Task: estimate the DFT-r2SCAN result for Pt2SSe (P-4m2) (-3% uniaxial strain along [110]).
Answer: wavenumber of the lowest-lying optical phonon at the Brillouin zone centre (negative if imaginary) 97.74 cm⁻¹

Q: What does DFT-HSE06 give for RuTlLiH₆ (P312)?
A: The calculated direct gap Eg,dir is 2.107 eV.

Q: What does AM05 give for B₆C (R-3m)?
A: The density of states within about 0.4 eV of the Fermi energy is 0.158 states/eV per atom.

Task: estimate the DFT-r2SCAN result for Al₂In₂PAs₃ (P3m1) (+2.4% (10-10) biaxial strain).
Answer: E_strain 12.07 meV/atom and mean biaxial stress (tension positive) 3.152 GPa

Task: estimate the DFT-PBEsol result for Rh₅Ti (Cmmm) ([001] axis strained uniaxially by +1%).
Answer: density of states within about 0.2 eV of the Fermi energy 1.077 states/eV per atom, E_strain 1.177 meV/atom and uniaxial stress (+ tensile, − compressive) 2.733 GPa

Q: What does DFT-PBEsol give for PdYP (P6₃/mmc) (biaxially strained by +3% in the (0001) plane, cell otherwise fixed)?
A: The wavenumber of the lowest-lying optical phonon at the Brillouin zone centre (negative if imaginary) is 35.20 cm⁻¹.

Task: estimate the MACE-MPA-0 (machine-learned potential) result for Sn₄Ni (I4/mmm) (remark: without LO-TO splitting).
Answer: ω_max(Γ) 168 cm⁻¹

Task: estimate the vdW-DF2 result for GaAlAgLiS₄ (I-4).
Answer: E_form -1.09 eV per atom

Q: What does DFT-r2SCAN give for HgAg₂GeS₂TeSe (P1) (remark: doubtful: the gap is so narrow that the bands may be inverted)?
A: The directional harmonic mean hole mass ⟨1/mh*⟩⁻¹ is 0.707 m₀.

Q: What does DFT-PBEsol give for HfSnO4 (C2/c) (-0.75% biaxial strain in the (100) plane)?
A: The E_strain is 1.675 meV/atom and the mean biaxial stress (tension positive) is -3.215 GPa.

Q: What does MACE-MPA-0 (machine-learned potential) give for PdV₅ (Cmmm) (1.5 GPa) (remark: without LO-TO splitting)?
A: The ω_max(Γ) is 253 cm⁻¹.

Task: estimate the RPA@r2SCAN result for TiHf₂Li (P4/mmm).
Answer: E_form 0.19 eV per atom

Q: What does WC give for Ga₂Sb₂TeS₃Se₂ (P1)?
A: The directional harmonic mean hole mass ⟨1/mh*⟩⁻¹ is 1.408 m₀.

Q: What does DFT-r2SCAN give for Pb₂CsFrF₆ (Fm-3m)?
A: The average volume per atom is 22.7 Å³ per atom.

Task: estimate the MACE-MPA-0 (machine-learned potential) result for Au2AgZn (P4/mmm) (remark: without LO-TO splitting).
Answer: ω_max(Γ) 152 cm⁻¹

Task: estimate the BEEF-vdW result for Zr2VC2N (I4/mmm).
Answer: E_form -0.83 eV per atom